Calculated properties

1. monolayer of MoS₂ to which 8.6 H per nm² have been added, recoil ejection of H2S from the surface, COM kick to H₂S along the outward normal, 1 S-Mo bond to slab, group's S at depth 0.66 Å from topmost atom, A_cell = 1.40 nm², T = 0 K: r2SCAN molecular dynamics (remark: not checked against measurements) est. post-escape outward K.E. of H₂S (recoil energy 0.1942 eV) 0.25 eV, est. post-escape outward K.E. of H₂S (recoil energy 0.3237 eV) 0.30 eV, est. post-escape outward K.E. of H₂S (recoil energy 0.5395 eV) 0.43 eV, est. post-escape outward K.E. of H₂S (recoil energy 0.8992 eV) 0.69 eV